Simulation summary

## rock salt lead selenide, Ge substitutional on Pb
HSE results
remark: this method missed its lab check
only stable charge: 0.00 e

## tetragonal GaAlSb$_{2}$ (gallium aluminum antimonide) in P$\bar{4}$m2, P substitutional on Sb, chemically ordered alloy
HSE results
only stable charge: 0.00 e